Crystal	Symmetry	Case	Theory	Bulk elastic modulus [GPa]
monoclinic Ca2Tm3As3TeS	Cm, monoclinic	-	DFT (r2SCAN)	67
Y2Ti3O9	Pnma	-	DFT (r2SCAN)	184
Ac2MgIn	Fm-3m	-	DFT-PBEsol	40
BeInAlS4	I-4	-	DFT (r2SCAN)	55
tetragonal CuBe4	I4/m, tetragonal	-	DFT (r2SCAN)	139
hexagonal Ti3B4C	P6_3/mmc, hexagonal	-	DFT (r2SCAN)	257
Sc5Zr4TiCo5Ni5As10	R3m	-	DFT (r2SCAN)	145
HfGeSe3	Pnma	-	r²SCAN+rVV10	26
triclinic PtGa2GeS4	P1, triclinic	-	DFT (r2SCAN)	73
monoclinic Nb2Mo2C3	C2/m, monoclinic	-	DFT-PBEsol	228
YCu3	Pmmn	no spin	DFT (r2SCAN)	92
trigonal AlTi4N5	P3m1, trigonal	-	DFT (r2SCAN)	263
monoclinic Y2Sc4Si6O21	C2/m, monoclinic	-	DFT (r2SCAN)	163
hexagonal Ag2O	P-3m1	-	r²SCAN+rVV10	118
hexagonal Nb3MoB8	P6/mmm, hexagonal	-	DFT (r2SCAN)	298
tetragonal LuScNi4B4C2	P4/mmm, tetragonal	-	DFT (r2SCAN)	207
monoclinic Zr5Al2SiN	Cc, monoclinic	-	DFT (r2SCAN)	134
Sr4Dy4AgCu2AuTe6Se6	Pm	-	r²SCAN+rVV10	46
Cu3Sc2InO6	P63/mcm	-	r²SCAN+U	143
orthorhombic SrIr2O7	Imma, orthorhombic	-	DFT (r2SCAN)	113
cubic KOsO3	-	-	DFT (r2SCAN)	213
gamma2-Mn5Al8	-	-	DFT (r2SCAN)	93
ZnHfN2	Pmc21	-	DFT-PBEsol	152
MoReB4	P-6m2	-	DFT (r2SCAN)	324